α-cristobalite SiO2(101) with 4.9 single silanols per nm², C atom (in a molecule with no bond to the surface; bonded to O and 2 C; one of 4 alike) of intact adsorbed Ni(acac)2, coverage 0.61 per nm² / HSE06 ΔSCF on r2SCAN+rVV10 geometries (remark: its lab check passed, but had no case like this; less sure, as electrons probably drifted into a level that the hole pulls down) / C 1s core-level binding energy (CLBE, from the surface's pre-adsorption vacuum level, aligned to one measured peak) 292.89 eV
an intermediate of the gas-phase ligand exchange Ni(acac)2 + Al(CH3)2Cl → Ni(acac)Cl + Al(acac)(CH3)2, triplet, with both the old and the new bonds; acac: acetylacetonate / ωB97M-V//ωB97X-D3(BJ) (remark: not checked against measurements; a ground state's spin is unsure) / H_rel (298 K, separated reactants as zero) -155.2 kJ mol⁻¹
interstitial H in amorphous In-Al-O with an In/Al atomic ratio of 2/1 / DFT-r2SCAN (remark: a learned potential made the glass; not checked against measurements; leaves out levels buried in the valence band; some of its traps are shallow in r2SCAN, and may ionise in a larger cell) / std. dev. over sites of the occupied Kohn-Sham defect eigenvalue, charge -1, hydroxyl adjacent to two trapped electrons 0.33 eV
θ-phase TaN(0001) with one monolayer of NH occupying the lattice sites of the next N layer, reaction N-TaCl4* + NH2 → N-TaCl3(NH2)* + Cl (ligand's substitution by a radical; following N-H* + TaCl5 → N-TaCl4* + HCl; the grafted Ta is bonded to one N of the surface), 0.89 nm² slab cell / rev-vdW-DF2//r2SCAN+rVV10 (remark: not checked against measurements; its electronic state is in doubt) / precursor-state adsorption energy before reaction (negative = bound) -1.26 eV / reaction energy from separated reactants to separated products 0.31 eV / product-complex energy relative to the separated reactants (products adsorbed, not yet desorbed) -1.83 eV / product desorption energy 2.13 eV
a single Mg adatom on W(100) / DFT-PBEsol (remark: the same calculation in r2SCAN+rVV10 missed its lab check on barriers) / minimum activation energy for surface diffusion by hopping 0.543 eV / hopping diffusion barrier along the second easiest direction 0.710 eV
aqueous cleavage of the Si-Sb bond of SiF3-SbH2 (a cluster model of antimony-doped silicon) by F⁻, associative attack at 1 molar etchant, with 3 more water molecules included explicitly / LC-ωPBE-D3(BJ)/SMD//B3LYP-D4 (remark: this method missed its lab check) / G(reactant complex) − G(separated reactants) at 25 °C 35.1 kJ mol⁻¹ / relative free energy ΔG of the adduct IM1 at 25 °C (separated reactants taken as zero) -13.0 kJ mol⁻¹ / G_rel(TS2) at 25 °C (Si–O bond making, isolated reactants = 0) 11.0 kJ mol⁻¹ / Gibbs energy ΔG of the 2nd intermediate (addition complex) relative to the infinitely separated reactants at 25 °C -0.1 kJ mol⁻¹ / ΔG(separated reactants → Si-Sb cleavage TS3) at 25 °C 25.4 kJ mol⁻¹ / ΔG(isolated reactants → IM3) at 25 °C (bond broken and new group on the center in IM3) 3.6 kJ mol⁻¹
interstitial O near the Al2O3–In0.5Ga0.5As(001) interface (As-terminated In0.5Ga0.5As), 0.4 Å into the In0.5Ga0.5As from interface 1, the upper As-terminated (001) face of In0.5Ga0.5As against Al2O3, bonded to 3 Al at charge 0, bonded to 3 Al at charge -2 / DFT-HSE06 (remark: one site in one model; the defect moves or rebonds away from this site; its depth differs with its charge) / M_tot (spin) for charge state -1 1 Bohr magnetons / O–Al bond length, the shortest bond of the O atom, in charge state -1 1.745 Å / net atomic charge on the O atom from IAO population analysis, charge state -1 -0.90 e / maximum Hirshfeld spin moment on a single atom (As), charge state -1 0.68 Bohr magnetons
2H-WS2 (P63/mmc) with Mo on 4.17% of the W sites (7.7×10²⁰ cm⁻³), bulk layered crystal, periodic array of neutral dopants, at the undoped r2SCAN+rVV10 lattice, no spin-orbit coupling / r2SCAN on r2SCAN+rVV10 geometries (remark: not checked against measurements) / doping-induced valence band edge shift (aligned at the host cores) -0.006 eV / unfolded spectral weight of the valence band maximum 100 % / projection of the VBM state onto Mo 4.0 % / doping-induced conduction band edge shift (aligned at the host cores) -0.012 eV / conduction-band-edge spectral weight after doping 98 % / Mo-projected weight of the conduction-band edge 8.2 %
surface obtained by adding 8.4 O atoms per nm² to the bare (100) face of TiN, recoil ejection of N from the surface, one trajectory with 10.14 eV imparted along the outward normal to N lying 2.26 Å below the uppermost atom and held to the surface by 3 N-Ti bonds, 0.71 nm² surface cell at 0 K / r2SCAN molecular dynamics / potential energy gain after 4.65 fs 1.23 eV / potential energy gain after 9.81 fs 3.46 eV / potential energy gain after 14.86 fs 4.88 eV / potential energy gain after 23.07 fs 5.82 eV / potential energy gain after 32.5 fs 6.50 eV / potential energy gain after 52.29 fs 7.73 eV
polar o-Hf0.5Zr0.5O2 with 6.25% of the cations replaced by Pr and 1.56% of the O sites left vacant as compensation, zero stress, single Hf15Zr15Pr2O63 SQS, single domain, axis 1 ∥ long axis, axis 3 ∥ P (fluorite reference) / DFT-PBEsol (remark: not checked against measurements) / elastic stiffness C44 81 GPa / elastic stiffness C55 76 GPa / elastic stiffness C66 109 GPa
NH2 adsorbed on Mo(321) already carrying 1.2 C6H6 adsorbates per square nanometre, simulation cell of 1.67 nm² in the surface plane / rev-vdW-DF2 (remark: this method missed its lab check on clean surfaces; the clean surface's cell may differ in width) / ΔE_ads relative to the clean surface (positive = weaker adsorption) 0.03 eV
substitutional Cu on an Ga site with added H near the amorphous SiO2/amorphous InGaZnO4 interface, z = 2.8 Å into amorphous InGaZnO4, with z = 0 at interface 1 / DFT-HSE06 (remark: one site in one model; includes a wider rearrangement of the stack; not checked against measurements) / energy of reaction for passivation, atoms referenced to H2 molecules, Fermi energy at midgap of a-InGaZnO4 (negative = exothermic) -2.13 eV
elementary step Al(CH3)3* → Al(CH3)2* + CH3* over the Al termination of Al3Ti(110) in the presence of preadsorbed chlorine (10.0 atoms/nm²), simulation cell of 1.4 nm² in the surface plane / optB88-vdW//rev-vdW-DF2 (remark: this method puts whole depositions too far uphill; the surface itself rearranges; the layer rearranges into a lower form than its reference; an adsorbed state may be short-lived; the layer has a lower arrangement that the search missed; may include a further rebuilding of the surface) / ΔEr (each adsorbed species calculated separately) 0.04 eV
cubic BAs (space group F-43m, no. 216), Ag substitutional on B (Ag_B) / DFT-HSE06 (remark: less sure for a partly filled d or f shell) / (1+/0) level relative to the valence band maximum 0.35 eV / (1+/0) level's depth below the conduction band minimum 1.48 eV / (0/1-) level relative to the valence band maximum 0.83 eV / (0/1-) level's depth below the conduction band minimum 1.00 eV / (1-/2-) level relative to the valence band maximum 1.43 eV / (1-/2-) level's depth below the conduction band minimum 0.39 eV
Cd-substituted InAlP2 (P-4m2, 12.5% of the Al sublattice, dopant concentration 1.4×10²¹ cm⁻³), ordered alloy, neutral dopants in a periodic supercell, undoped r2SCAN lattice parameters, without SOC / HSE06 on r2SCAN geometries (remark: not checked against measurements; the band is ill-defined at some k-points) / Fermi level position below the valence band maximum 0.214 eV / EC − EF 2.466 eV
amorphous oxide of Ga and Zn in the atomic ratio 1:2, Ga atom (with a share of the trapped electrons; neighbours O at 1.91, 1.93 and 2.00 Å; nearest metal Zn at 2.47 Å; 1.42 Å from the defect) at an O vacancy (charge 0; the missing O was bonded to 1 Ga and 3 Zn; nearest metals Ga at 1.4 Å, Zn at 2.0 Å, Zn at 2.4 Å, Zn at 2.5 Å and Ga at 3.4 Å) / HSE06 on r2SCAN geometries (remark: such values missed their lab check; a learned potential made the glass; includes a lasting rearrangement of the glass) / ⁷¹Ga quadrupolar coupling constant C_Q -28.1 MHz / quadrupolar asymmetry parameter ηQ 0.65
bare bixbyite In2O3(111), recoil ejection of In from the surface, 1.78 nm² cell at 0 K, In with 5 In-O bonds to the surface lying 0.87 Å below the highest atom, kick at 25° from the outward normal and a random open azimuth / PBEsol on r2SCAN geometries (remark: not checked against measurements) / energy to remove a neutral In atom to infinity without relaxation 11.97 eV
InGaZnO4:Mn (R3m, 11.1% substitution on the Ga site, [Mn] = 1.4×10²¹ cm⁻³), ordered uncharged dopants in a crystal with separate gallium and zinc layers, r2SCAN-optimized lattice of the undoped material, spin-orbit effects ignored / LAK on r2SCAN geometries (remark: not checked against measurements) / impurity potential seen by electrons 1.51 eV from EC at a crystal momentum transfer of 0.73 Å⁻¹ (rms matrix element × V_cell) 51 eV Å³
the reactant complex of the gas-phase protolysis W(OH)3Cl3 + H2O → W(OH)4Cl2 + HCl, singlet / PW6B95-D3(BJ)//ωB97X-D3(BJ) (remark: not checked against measurements) / H_rel (298 K, separated reactants as zero) -46.9 kJ mol⁻¹
a free-standing (110) film of 6 cation layers cut from rutile (P42/mnm) TiO2, 2×1 cell, bare, doped with 1 Sr for Ti and 1 O vacancy per 38 Å² cell, dopants in the second cation layer / one-shot HSE06 on r2SCAN+rVV10 orbitals and geometries (remark: the same calculation in r2SCAN+rVV10 missed its lab check) / E_seg (vs. film center, < 0 favorable) -0.308 eV per Sr
the reaction Al(CH3)2F* → Al(CH3)2* + F* on Rh(100) / optB88-vdW//rev-vdW-DF2 (remark: the same calculation in rev-vdW-DF2 missed its lab check; only an estimate, as no saddle converged; a reactant or product has no intact minimum) / transition-state energy relative to the gas-phase reactant -0.37 eV
reactant complex of the gas-phase oxidative addition Cu(hfac) + HCl → CuH(hfac)Cl, singlet; hfac: hexafluoroacetylacetonate / ωB97M-V//ωB97X-D3(BJ) (remark: not checked against measurements) / H_rel (298 K, separated reactants as zero) -58.4 kJ mol⁻¹
cleavage of Al(CH3)2Cl* into Al(CH3)2* and Cl* on CoAl(110) with Al/Co termination and 6.6 preadsorbed Cl per nm², simulation cell of 0.91 nm² in the surface plane / r2SCAN+rVV10//rev-vdW-DF2 (remark: the same calculation in rev-vdW-DF2 missed its lab check on clean surfaces' barriers; the energy of spin polarization is rev-vdW-DF2's; the program warned about an electronic state; the layer rearranges into a higher form than its reference, and a lower one may exist; any barrier to entering the layer is left out; no saddle, and the path may rise further; the slab's lower magnetic state isn't used) / barrier along the proposed path, relative to the gas-phase reactant 0.09 eV
clean RuO2(110) surface with an adsorbed Mn_4 cluster, lowest-energy isomer identified, without surface reaction / DFT-PBEsol (remark: the same calculation in r2SCAN+rVV10 missed its lab check; rests on an intact structure that is metastable against reacting with the surface; the slab's magnetism may be an artefact) / cluster binding energy per atom vs. separated adatoms on the surface (positive = bound) 0.15 eV / reaction energy for cluster(N) → cluster(N−1) + isolated adatom, all adsorbed 0.22 eV / average binding energy per atom of the supported cluster, free-atom reference (positive = bound) 4.12 eV / energy required to break up into separate 2- and 2-atom clusters on the surface 0.17 eV